Simulation summary

Q: What does r2SCAN+rVV10 give for Rb2PtH3Br3 (P31m)?
A: The crystallographic density D_x is 4.72 g cm⁻³ and the cohesive energy per atom is 3.08 eV per atom.